Computed values

Q: What does DFT-PBEsol give for neutral chromium on the tungsten site in WCr$_{2}$PtN (No. 123) (40-atom simulation cell)?
A: The density of states within about 0.4 eV of the Fermi level is 0.936 states/eV per atom, the spin polarisation near the Fermi level is 1.56 %, the net spin moment of the cell is 1.319 μB and the largest spin moment on one atom is 1.517 μB.

Task: estimate the r²SCAN+rVV10 result for the neutral helium interstitial in VMnAl$_{2}$ (No. 123) (32-atom simulation cell) (remark: doubtful).
Answer: density of states within about 0.4 eV of the Fermi level 0.487 states/eV per atom, spin polarisation near the Fermi level -11.59 %, net spin moment of the cell 24.07 μB and largest spin moment on one atom 3.065 μB